Simulation summary

Formula, Symmetry, System, Method, net magnetic moment μ [Bohr magnetons per atom], observed
(001)-oriented B20 manganese monosilicide surface, "P2_13, #198", 4.5 Å slab, WC, 1.06, -
Pt2Ni, P-3m1, "(0001) surface, 12.9 Å film", WC, 0.50, -
Co5Ge2Si3, P4/mmm, "(101) surface, 10.8 Å film", DFT-r2SCAN, 0.23, -
RhCo, "C2/m, #12", -, DFT-r2SCAN, 1.35, -
NiFe, -, "(110)-oriented film, film thickness ~9 Å, {100}-oriented with respect to the parent cubic axes, Ru in place of the outermost Fe", DFT-PBEsol, 1.47, -
(0001)-oriented Fe3Co2 surface, "R-3m, #166", 8.2 Å slab, DFT-PBE, 2.31, -
body-centered cubic nickel, -, -, DFT-r2SCAN, 0.61, "Ni (bcc, Im-3m): saturation moment per atom 0.52 μB (film under 3.5 nm thick on GaAs(001))"
(010)-oriented Ca3MnO4 surface, "C2/m, #12", 6.6 Å slab, DFT-PBEsol, 0.62, -